DFT results

According to HSE06 on r2SCAN geometries, an O atom (bonded to 1 In and 3 Zn; 2.79 Å from the defect) at an O vacancy holding one H (charge +1; as H on metal; the missing O was bonded to 1 In and 2 Zn; nearest metals Zn at 1.8 Å, Zn at 1.9 Å, In at 2.4 Å, In at 3.4 Å and Zn at 3.5 Å) in a-InZnO (In:Zn = 1:1) (remark: such values missed their lab check; a learned potential made the glass) has a quadrupole coupling C_Q of ¹⁷O of 2.16 MHz.
According to HSE06 on r2SCAN geometries, an O atom (bonded to 2 Ga and 2 Zn; to 2 Ga and 1 Zn without the defect; 2.60 Å from the defect) at an O vacancy holding one H (charge -1; as H on metal; the missing O was bonded to 2 Ga and 1 Zn; nearest metals Ga at 1.4 Å, Zn at 1.8 Å, Ga at 2.2 Å, Ga at 3.1 Å and Ga at 3.2 Å) in a-GaZnO (Ga:Zn = 2:1) (remark: such values missed their lab check; a learned potential made the glass; metals trap two of the electrons) has a quadrupole coupling C_Q of ¹⁷O of 3.47 MHz.
According to LAK on r2SCAN geometries, an O atom (bonded to 4 In; 2.63 Å from the defect) at an O vacancy holding two H (charge +2; as one H on metal and a hydroxyl; the missing O was bonded to 3 In; nearest metals In at 1.9 Å, In at 2.2 Å, In at 2.7 Å, In at 3.1 Å and In at 3.3 Å) in a-InZnO (In:Zn = 5:1) (remark: such values missed their lab check; a learned potential made the glass) has a quadrupole coupling C_Q of ¹⁷O of 1.67 MHz.
According to HSE06 on r2SCAN geometries, an O atom (bonded to 2 In and 2 Ga; 3.07 Å from the defect) at interstitial H (charge +1; as a hydroxyl; nearest metals Ga at 2.5 Å, In at 2.7 Å, In at 2.8 Å, Ga at 3.1 Å and In at 3.1 Å) in amorphous In-Ga oxide (In:Ga = 2:1) (remark: such values missed their lab check; a learned potential made the glass; includes a lasting rearrangement of the glass) has a quadrupole coupling C_Q of ¹⁷O of 2.22 MHz.
At the HSE06 on r2SCAN geometries level, an O atom (bonded to 1 Ga and 3 Zn; 3.01 Å from the defect) at interstitial H (charge +1; as a hydroxyl; nearest metals Zn at 2.3 Å, Ga at 2.5 Å, Zn at 2.5 Å, In at 2.7 Å and Ga at 2.9 Å) in amorphous In-Ga-Zn-O (In:Ga:Zn = 2:1:2) (remark: such values missed their lab check; a learned potential made the glass) shows a quadrupole coupling C_Q of ¹⁷O of 3.17 MHz.
At the r²SCAN level, an O atom (bonded to 2 In and 2 Ga; to 1 In and 2 Ga without the defect; 3.46 Å from the defect) at interstitial H (charge -1; as a hydroxyl; nearest metals Ga at 2.4 Å, Ga at 2.4 Å, Ga at 2.5 Å, In at 2.6 Å and Ga at 3.1 Å) in a-InGaO (In:Ga = 1:2) (remark: such values missed their lab check; a learned potential made the glass; metals trap two of the electrons, and in HSE06 such forms are almost never as stable as charge +1; includes a lasting rearrangement of the glass) shows a quadrupole coupling C_Q of ¹⁷O of 3.14 MHz and a field-gradient asymmetry η of 0.59.
At the HSE06 on r2SCAN geometries level, an O atom (bonded to 3 Ga; 3.39 Å from the defect) at an O vacancy with one H 2.4 Å away (charge -1; as H on metal; the missing O was bonded to 4 Ga; the metals nearest to the vacant site are Ga at 1.2 Å, Ga at 1.5 Å, Ga at 3.2 Å, Ga at 3.4 Å and Ga at 3.4 Å) in Ga2O3 in the amorphous phase (remark: such values missed their lab check; a learned potential made the glass; metals trap two of the electrons) shows a quadrupole coupling C_Q of ¹⁷O of 5.01 MHz.
According to LAK on r2SCAN geometries, an O atom (bonded to 1 In, 1 Ga and 1 Zn; 2.61 Å from the defect) at interstitial H (charge -1; as a hydroxyl; nearest metals Ga at 2.3 Å, Zn at 2.4 Å, Zn at 2.5 Å, Zn at 2.6 Å and In at 2.6 Å) in amorphous InGaZnO4 (cooled at 3 K/ps) (remark: such values missed their lab check; a learned potential made the glass; it may ionize in a larger cell; metals trap two of the electrons, and in HSE06 such forms are almost never as stable as charge +1) has a quadrupole coupling C_Q of ¹⁷O of 3.66 MHz.